At the r2SCAN level, the Y₄CN(110) surface (Imma) (7.5 Å slab) shows a mean distance to the nearest neighbour of 2.378 Å, a distance between the film's outermost nuclei of 5.235 Å and a shortest distance between two atoms of 2.359 Å. At the r2SCAN level, the (100) surface of Sc2SbSe (Pnma) (13.5 Å film) shows a mean distance to the nearest neighbour of 2.690 Å, a distance between the film's outermost nuclei of 12.67 Å and a shortest distance between two atoms of 2.518 Å. At the r2SCAN level, the intermetallic Hf₆ZrTi₂(101̄0) surface (P6/mmm) (16.8 Å slab) shows a mean distance to the nearest neighbour of 2.852 Å, a distance between the film's outermost nuclei of 15.63 Å and a shortest distance between two atoms of 2.567 Å. At the r2SCAN level, the intermetallic V₃W₅(110) surface (P4/mmm) (10.9 Å slab) shows a mean distance to the nearest neighbour of 2.628 Å, a distance between the film's outermost nuclei of 8.726 Å and a shortest distance between two atoms of 2.594 Å. At the HSE06 level, a (110)-oriented surface of Cs₂RbFeF₆ (cesium rubidium iron fluoride) (Fm3̄m) (9.7 Å slab) shows a mean distance to the nearest neighbour of 2.237 Å, a distance between the film's outermost nuclei of 8.951 Å and a shortest distance between two atoms of 1.894 Å. According to r2SCAN, the intermetallic Mg₄La₂PtCu(010) surface (Amm2) (4.3 Å slab) has a mean distance to the nearest neighbour of 2.643 Å, a distance between the film's outermost nuclei of 2.671 Å and a shortest distance between two atoms of 2.612 Å. At the r2SCAN level, the intermetallic Zr₃Au(110) surface (P4/mmm) (4.5 Å slab) shows a mean distance to the nearest neighbour of 2.839 Å, a distance between the film's outermost nuclei of 2.178 Å and a shortest distance between two atoms of 2.792 Å. At the PBEsol level, a (100)-oriented surface of TaVO₅ (tantalum vanadium oxide) (P4/n) (10.2 Å slab) shows a mean distance to the nearest neighbour of 1.739 Å, a distance between the film's outermost nuclei of 9.393 Å and a shortest distance between two atoms of 1.577 Å.